Computed values

Mg$_4$Zn$_3$HgF$_8$ (space group #166) by r²SCAN (remark: doubtful: the cell and its end members may not have kept one structure) => ΔE$_{mix}$ vs. R$\bar{3}$m MgHgF$_2$ and R$\bar{3}$m MgZnF$_2$ -0.528 meV/atom